## HfO2 (Pca21, orthorhombic), fluorine–nitrogen defect pair (F_O–N_O), charge +1, spin 1/2, on the O site with 3 Hf at a mean 2.10 Å and the O site with 3 Hf at a mean 2.10 Å, about C1 symmetry, nucleus: O with 3 Hf at 2.03 to 2.15 Å, 2.81 Å from the atom with the most spin
HSE06 results
remark: the electron may be partly the host's own
oxygen-17 hyperfine interaction tensor eigenvalue closest to zero: -5.35 MHz
¹⁷O principal hyperfine coupling constant (middle by magnitude): -5.44 MHz
largest-magnitude principal value of the ¹⁷O hyperfine tensor: -17.2 MHz
core-polarization contribution to the ¹⁷O isotropic hyperfine coupling constant: 3.00 MHz